{"formula": "zinc aluminum sulfide", "sg": "R3m", "expt.": "ZnAl2S4 (wurtzite, P63mc): density 2.65 g/cm³ (experimental density)", "xc": "r2SCAN+rVV10", "mass density [g/cc]": 3.03, "E_coh [eV/atom]": 4.16}